Compound  Space group  Case  Method  Remark  Result
magnetite (Fe3O4)  Fd-3m, cubic  +3% strain along the [001] axis, no transverse cell relaxation  r2SCAN  -  lowest zone-center optical phonon frequency (negative if imaginary) 130.0 cm-1
Sb2SO6  C2/c, monoclinic  -  r²SCAN+D3(BJ)  -  lowest zone-center optical phonon frequency (negative if imaginary) 51.61 cm-1; ε∞ (isotropic average) 4.056; mean long-wavelength refractive index 2.014
cubic In2Ge2O7  -  -  MACE-MPA-0 (machine-learned potential)  -  lowest zone-center optical phonon frequency (negative if imaginary) 29.91 cm-1
SnNiPd2  Fm-3m, cubic  -  PBEsol  -  lowest zone-center optical phonon frequency (negative if imaginary) 133.5 cm-1
Zn2PBr  I-42d, tetragonal  uniaxial strain ∥ [001]: -1%  PBEsol  -  lowest zone-center optical phonon frequency (negative if imaginary) 46.68 cm-1; ε∞ (isotropic average) 6.719; mean long-wavelength refractive index 2.592; refractive index difference ne − no 0.033
Al2CaSeTe3  P1, triclinic  -  r2SCAN  doubtful: the cells may differ in a second way, such as a distortion that only some of them made, so their differences needn't come from the stated change  lowest zone-center optical phonon frequency (negative if imaginary) 51.24 cm-1
Sc4As3Te  Cmmm  -  PBEsol  -  lowest zone-center optical phonon frequency (negative if imaginary) 91.61 cm-1; dimensionless electron–phonon coupling λel-ph 0.185; electron mean free path (EMFP) at 300 K 12.76 nm
B19 IrW  Pmma, orthorhombic  (001) in-plane biaxial strain of -0.8%  r2SCAN  -  lowest zone-center optical phonon frequency (negative if imaginary) 99.20 cm-1
Ga2SrH6  R3m, rhombohedral  -  PET-MAD-S 1.6+D3(BJ) (machine-learned potential)  -  lowest zone-center optical phonon frequency (negative if imaginary) -491.5 cm-1
NiFe2Hf3  P4/mmm, tetragonal  uniaxial strain ∥ [100]: +1%  r2SCAN  -  lowest zone-center optical phonon frequency (negative if imaginary) 67.48 cm-1
L21 AlCo2Ti  -  (001) in-plane biaxial strain of +3.6%  EAM (force field)  -  lowest zone-center optical phonon frequency (negative if imaginary) 163.8 cm-1
CoCu2Ru2  Immm, orthorhombic  keeping the Ru2Rh2Co lattice  r2SCAN  -  lowest zone-center optical phonon frequency (negative if imaginary) 87.56 cm-1